crystal & symmetry & system & functional & result \\
\hline
AlRh$_2$Ta & P4/mmm, #123 & -3% uniaxial strain along [110], other dimensions held & r2SCAN & mean NN distance 2.575 Å; minimum first-shell distance around Rh 2.518 Å; longest center-to-vertex distance in the Rh coordination polyhedron 3.115 Å \\
Ti$_4$CdCaO$_8$ & Amm2, #38 & on the lattice of CaMgTi4O8 & r2SCAN & mean NN distance 2.026 Å; average distance from the Cd site to its 6 nearest neighbors 2.296 Å \\